Computed values

aluminium nitride (AlN), Nᵢ center, charge -1, Cs symmetry, atom: the defect's N, with 1 N and 4 Al as neighbours / DFT (r2SCAN) / single-atom (Einstein) wavenumber (stiffest axis, with all other atoms held): 918 cm-1 / single-atom (Einstein) wavenumber (middle axis, with all other atoms held): 649 cm-1 / single-atom (Einstein) wavenumber (softest axis, with all other atoms held): 367 cm-1
monoclinic gallia, Be_Ga-Ca_Ga complex, charge -1, at a 4-fold site of Ga and a 6-fold site of Ga, C1 symmetry, atom: the defect's Be, with 4 O as neighbours / HSE06 at r²SCAN's lattice / single-atom (Einstein) wavenumber (stiffest axis, with all other atoms held): 681 cm-1
3C-carborundum, N_C-V_C complex, 3C polytype, charge -1, Cs symmetry, atom: the defect's N, with 3 Si as neighbours / DFT (r2SCAN) / single-atom (Einstein) wavenumber (stiffest axis, with all other atoms held): 714 cm-1 / single-atom (Einstein) wavenumber (middle axis, with all other atoms held): 708 cm-1 / single-atom (Einstein) wavenumber (softest axis, with all other atoms held): 455 cm-1
wurtzite GaN (space group P63mc), Fe on Ga's site next to interstitial Be, charge +2, Cs symmetry, atom: the defect's Be, with 3 N and 6 Ga as neighbours / DFT (r2SCAN) / single-atom (Einstein) wavenumber (stiffest axis, with all other atoms held): 749 cm-1 / single-atom (Einstein) wavenumber (middle axis, with all other atoms held): 720 cm-1 / single-atom (Einstein) wavenumber (softest axis, with all other atoms held): 498 cm-1